Calculated properties

[PET-OMat-S (machine-learned potential)] tetragonal Mn3Co2Ni (P4/mmm), biaxial ε_∥ = -0.8%, (001) plane: strain energy per atom = 1.045 meV per atom, mean biaxial stress (tension positive) = -1.751 GPa